With r2SCAN-D4//ωB97X-D3(BJ) (ωB97X-V for some structures), we obtain for the reactant complex of the gas-phase ligand exchange Ni(tmeda)Cl2 + Al(CH3)3 → Ni(tmeda)(CH3)Cl + Al(CH3)2Cl (triplet; tmeda: tetramethylethylenediamine) (remark: not checked against measurements) a relative enthalpy at 298 K (vs. separated reactants) of -77.3 kJ mol⁻¹.
Calculations on substitutional Nb on the Hf site in amorphous Hf₄₁Si₁₁N₄₈ (unweighted average over sites) with RPBE on r2SCAN geometries (remark: not checked against measurements; a learned potential made the glass; the electronic state varies in some hops; sites were chosen for an easy hop of the host's atom) yield an Em (hop into adjacent Hf vacancy) of 1.57 eV and a difference in vacancy-mediated diffusion activation energy from Hf self-diffusion, taken as barrier difference less vacancy binding energy of 0.20 eV.
Calculations on the etch step *InCl + HCl(g) → *InCl-Cl + H (on 1 O) (HCl splitting its H-Cl bond; once the site has reacted with 1 HCl) on bare bixbyite In2O3(111) (1.78 nm² cell) with r2SCAN+rVV10 (remark: not checked against measurements; no saddle was found; the barrier from the intact adsorbed state is unknown) yield a reaction barrier relative to the initial structure of the pathway of 0.00 eV.
Calculations on a complex of antisite silicon on the hafnium sublattice and an oxygen vacancy in tetragonal HfSiO₄ (I4₁/amd, No. 141) (lowest-energy configuration for each charge state) with r2SCAN meta-GGA (remark: its two charges lie on unlike sites or axes; not checked against measurements) yield a (0/2+) defect level above the top of the valence band of 2.88 eV, a ∂(ε(+2/0) − E_VBM)/∂P of 7 meV/GPa and a pressure coefficient of the energy separation from the (+2/0) level up to the CBM of 18 meV/GPa.
Calculations on a tin dopant on a nitrogen site in trigonal V₂N (P3̄1m, No. 162) (lowest-energy inequivalent site) with RPBE on r2SCAN geometries (remark: not checked against measurements) yield an E_sol(Sn) vs. bulk Sn and N₂ of 8.40 eV.
With DD-PBE0 on HSE06 geometries, we obtain for a silver dopant on a gallium site in GaN (S = 3/2 center, net charge +1, symmetry ~C3v) a total silver spin population of 0.55 electrons, a total gallium spin population of -0.01 electrons and a total nitrogen spin population of 2.45 electrons.
Calculations on the breaking of the Ti-O bond in a cluster model of TiO₂, Ti(OH)F₂-OTi(OH)₃, on reaction with H₃PO₄ in the aqueous phase (microsolvated by 3 additional H2O, etchant at 1 M, associative route (new group binds the metal first), not the lowest identified) with ωB97M-V/SMD//B3LYP-D4 (remark: this method missed its lab check; the metal has fewer neighbors than in many solids, so may react far more easily than its film; the metal may hold too few waters; ωB97M-V's barriers on metals are below measured ones; forms with a further bridge, which can be much lower, were left out) yield an overall free-energy barrier ΔG‡ (25 °C, largest climb from the reactants or any earlier minimum) of 59.2 kJ mol⁻¹.
Calculations on a surface O atom (bonded to 2 Ga, and to Sn of the adsorbate; 1.6 Å below the adsorbate-free surface's top heavy atom) beside the adsorbed product of the step O-SnBr3* + H2O → O-SnBr2(OH)* + HBr (earlier: SnBr4 binds at O-H and loses Br as HBr) on amorphous InGaZnO₄ with a surface OH density of 6.9 nm⁻² (θ = 0.86 nm⁻²) with PBEsol ΔSCF on r2SCAN+rVV10 geometries (remark: its lab check passed, but had no case like this; one small patch, and a learned potential made the glass; the surface is metastable, as it has a lower form; the product may have lower forms) yield a binding energy Eb of the oxygen 1s level with respect to the vacuum level of the surface without adsorbates (calibrated to one measured line) of 535.65 eV and a binding energy offset of the oxygen 1s photoemission peak from the substrate's own peak of 1.01 eV.
Calculations on Ga on Hf's site next to W on Hf's site in HfZrO4 (Pc) (an ordered alloy, in its lowest form at each charge) with DD-r2SCAN (remark: not checked against measurements) yield a ΔV_rel (q = +1, EF = EV) of -6.2 Å3, a defect relaxation volume in charge state +1 at EF = E_CBM of -4.0 Å3, a biaxial strain coefficient of the formation energy ((001) plane, tensile strain positive) in charge state +1, Fermi energy at the valence-band maximum of 80 meV/% and a slope of defect formation energy vs. tensile strain, uniaxial stress along [100], charge +1, Fermi level at the valence band edge of -41 meV/%.
Calculations on diffusion of subsurface O toward the stepped Ru(101̄5) surface (4.9 O/nm² adlayer (5 per cell), initial state: weakest-bound atom at its most stable site up to 2.15 Å deep, final state: at its most stable surface site, others adsorbed throughout) with RPBE on rescaled rev-vdW-DF2 geometries (remark: not checked against measurements) yield an overall classical barrier height (ZPE excluded) of 0.04 eV.
With ωB97X-D3(BJ), we obtain for the gas-phase protolysis of the iridium precursor Ir(acac)(cod) by HCOOH to give Ir(HCOO)(cod) + Hacac (enol) (Hacac: acetylacetone (enol), acac: acetylacetonate, cod: 1,5-cyclooctadiene) a reaction entropy ΔSr (298 K, 1 bar) of 18.1 J/(mol K) and a zero-point energy difference (products minus reactants) of -0.9 kJ mol⁻¹.
With rev-vdW-DF2, we obtain for the reaction Al(C2H5)3* → Al(C2H5)2* + C2H5* on Al/Ni-terminated NiAl(110) precovered with 3.0 Me-amd per nm² (1.64 nm² cell, Me-amd: N,N'-dimethylacetamidinate) (remark: the barrier may be too high, as the path starts above the reactants' lowest state) an Al-C separation at the saddle point for the dissociating bond of 2.99 Å, a magnitude of the TS imaginary frequency with the slab atoms held fixed of 86 1/cm, a net charge on the adsorbate at the saddle point (Bader partitioning) of -0.26 e and a zero-point energy correction to the forward activation energy of 0.03 eV.
With optB88-vdW//rev-vdW-DF2, we obtain for the reaction Ru(C6H6)(chd)* → Ru(cyclo[CH2CHCHCHCHCH])(C6H6)* + H* on Al-terminated RuAl(100) precovered with 16.1 H per nm² (1.61 nm² cell, chd: 1,3-cyclohexadiene) (remark: the same calculation in rev-vdW-DF2 missed its lab check on clean surfaces' barriers; any barrier to entering the layer is left out; DFT didn't follow the whole path) an ETS relative to the gas-phase reactant of 0.10 eV.
With DD-PBE0 on HSE06 geometries, we obtain for a complex of a carbon dopant on a nitrogen site and a carbon dopant on a nitrogen site in AlN (charge -1, spin 1/2, about Cs symmetry, nucleus: Al with 1 C at 1.91 Å and 3 N at 1.91 to 1.93 Å, 1.91 Å from the atom with the most spin) a ²⁷Al CQ of -7.83 MHz and an integrated spin magnetization in the atom's Voronoi volume of 0.001 electrons.
Calculations on parallel bilayer CdCl₂ with AbC BcA stacking (stacking written from the bottom layer up, anion sites capitalized) with r2SCAN+rVV10 (remark: not checked against measurements) yield a valence band edge Ev at the zone centre relative to the vacuum above the top surface of -8.328 eV, a share of the VBM partial charge density in layer 1 from the bottom of 50 %, a share of the VBM partial charge density in layer 2 from the bottom of 50 %, a CBM at Γ vs. vacuum (top surface) of -3.877 eV, a wavefunction weight on layer 1 from the bottom at the conduction band edge Ec of 50 % and a wavefunction weight on layer 2 from the bottom at the conduction band edge Ec of 50 %.
With LAK on r2SCAN geometries, we obtain for a Zn atom (bonded to 4 O; to 5 O without the defect; 2.62 Å from the defect) at an O vacancy with one H 2.1 Å away (charge -1; as H on metal; the missing O was bonded to 2 In and 2 Zn; the metals nearest to the vacant site are In at 1.4 Å, Zn at 2.2 Å, Zn at 2.6 Å, Zn at 2.7 Å and In at 2.7 Å) in In-Ga-Zn oxide (amorphous, 5:1:6 metal atomic ratio) (remark: such values missed their lab check; a learned potential made the glass; the structure isn't a minimum in HSE06; it may ionize in a larger cell; metals trap two of the electrons, and in HSE06 such forms are almost never as stable as charge +1) a ⁶⁷Zn NQCC (C_Q) of 36.8 MHz.